First-principles data

| Formula | Space group | Theory | Elastic shear modulus [GPa] | E [GPa] |
|---|---|---|---|---|
| Rh7Tb4As6 | Im-3m | r²SCAN | 64 | 169 |